First-principles data

Within DFT-PBEsol, SnGe₃O₈ [Cmmm] (remark: doubtful) is found to have a mean high-frequency relative permittivity of 4.536 and a mean long-wavelength refractive index of 2.130.
Within DFT (LDA), palmierite-type Sr₃V₂O₈ is found to have a mean high-frequency relative permittivity of 3.923, a mean long-wavelength refractive index of 1.981 and an optical birefringence (extraordinary minus ordinary) of 0.011.
Al4PAs2Sb [Pmm2] (+1% biaxial strain in the (001) plane) was studied in DFT-PBEsol (remark: doubtful), where its mean high-frequency relative permittivity equals 10.18 and its mean long-wavelength refractive index equals 3.191.
CuAu-ordered GaAlAs2 [P-4m2] (+2% uniaxial strain along [001], other dimensions held) was studied in DFT (LDA) (remark: doubtful), where its mean high-frequency relative permittivity equals 11.82.